DFT results

According to GFN1-xTB (tight binding), SnSi3C4 (P-43m, no. 215) (+0.8% axial strain in the [111] direction) has an effective mass of electrons of 0.52 m_0.